kesterite Cu2ZnGeS4 in I-4, Mo substituting for Zn, 1 in 4
functional: HSE06
computed highest occupied to lowest unoccupied eigenvalue gap: 0.699 eV

Pb4SSe3 in Imm2, neutral Se vacancy (site 1 of 2), 32-atom cell
functional: HSE06
computed highest occupied to lowest unoccupied eigenvalue gap: 0.000 eV

Ge8S3Se4Te in Pm, neutral Ge monovacancy (site 4 of 8), 32-atom supercell
functional: B3LYP
computed highest occupied to lowest unoccupied eigenvalue gap: 0.994 eV

Ti4AlN3 in P63/mmc, Ca incorporated on the Ti sublattice (3-fold site), x_Ca = 3.12%
functional: HSE06
computed highest occupied to lowest unoccupied eigenvalue gap: 0.000 eV